{"compound": "ScKCl3", "space_group": "Pnma, No. 62", "method": "DFT (r2SCAN)", "remark": "the magnetic order is undecided", "magnetic moment [μB/atom]": 0.20}
{"compound": "CsBaNbO4", "space_group": "P-3m1", "method": "DFT (PBE)", "magnetic moment [μB/atom]": 0.00}
{"compound": "TlICl4", "space_group": "Imma, No. 74", "method": "DFT (r2SCAN)", "magnetic moment [μB/atom]": 0.00}
{"compound": "NbSm2Na5O8", "space_group": "P2/m, No. 10", "method": "hybrid DFT (HSE06)", "remark": "4f moments left out", "magnetic moment [μB/atom]": 0.00}
{"compound": "Cs3Mo2Br9", "space_group": "R3m", "method": "r2SCAN+rVV10", "magnetic moment [μB/atom]": 0.00}
{"compound": "RbOH·H2O", "space_group": "P21, No. 4", "method": "HSE06+D3", "magnetic moment [μB/atom]": 0.00}
{"compound": "Sn2BF6Cl", "space_group": "C2/m, No. 12", "method": "r2SCAN+rVV10", "magnetic moment [μB/atom]": 0.00}
{"compound": "La2LuYO6", "space_group": "P21/c", "method": "DFT (PBE)", "magnetic moment [μB/atom]": 0.00}
{"compound": "W2IrTe4I3", "space_group": "P312, No. 149", "method": "r2SCAN+D4", "magnetic moment [μB/atom]": 0.00}
{"compound": "CrTiN2", "space_group": "P4/mmm", "method": "DFT (PBE)", "magnetic moment [μB/atom]": 0.00}
{"compound": "Ir6Hf2B7", "space_group": "P-3, No. 147", "method": "DFT (PBE)", "magnetic moment [μB/atom]": 0.00}
{"compound": "Na3GdO3", "space_group": "P-31m", "method": "DFT (r2SCAN)", "magnetic moment [μB/atom]": 0.00}